DFT results

At the WC level, Fe3Co (space group P4/mmm, #123) shows a theoretical band gap of 0.00 eV. At the r2SCAN meta-GGA level, ordered Sc0.75In0.25N (space group Pm-3m, #221) shows a theoretical band gap of 0.84 eV. At the DFT (PBEsol) level, IrMnB2P2 (space group P1, #1) (at 2 GPa) shows a theoretical band gap of 0.00 eV. According to r2SCAN meta-GGA, TiHf2O6 (space group P-3m1, #164) has a theoretical band gap of 2.24 eV. According to GW (G0W0 from PBE), MgZnO2 (space group R-3m) (+2.4% uniaxial strain along [0001]) has a theoretical band gap of 3.99 eV. Measurements on Mg0.5Zn0.5O (alloy) find a band gap of 4.5 eV (film). According to HSE06 hybrid DFT, a 2D form of BiAsSeTe2 (on the lattice of BiSbSeTe2) has a theoretical band gap of 0.76 eV. At the DFT (PBE) level, NbVO5 (space group Pm, #6) (-0.8% biaxial strain in the (001) plane) shows a theoretical band gap of 1.05 eV. According to r2SCAN+D3(BJ), HfS3 (space group P21/m, #11) has a theoretical band gap of 1.44 eV. Experimentally, it has an optical gap of 2.8 eV (ZrSe3 type, optical absorption).